Formula	Space group	System	Method	Remark	Relative energy ΔE with respect to the most favorable terrace site [eV]
Co	Fm3̄m, No. 225	Cl adatom on the (111) surface, unreconstructed vicinal (332), close-packed B-type steps (triangular microfacet), terrace width 11.3 Å, one Cl per 7.3 Å of step length, Cl at a step site bound to 2 step-edge Co	r2SCAN+rVV10 on rescaled PBEsol geometries	not checked against measurements	-0.28
Cu	Fm3̄m, No. 225	I adatom on the (111) surface, non-reconstructed (557) slab, terraces 12.4 Å across, I at the (100)-type close-packed step, line density 1/(7.6 Å), I–Cu bonds: 2 to the step edge, 2 to the step foot, 1 to the terrace	DFT-PBEsol	not checked against measurements	-0.14
AlNi	Pm3̄m, No. 221	N adatom on the (110) surface, unreconstructed (5 4 1̄), [11̄1]-oriented steps, w = 10.5 Å, step-site N at 1 per 9.9 Å of step, coordination 1 Al(edge) + 1 Al(terrace) + 1 Ni(foot) + 1 Al(foot)	DFT-PBEsol	not checked against measurements	-0.15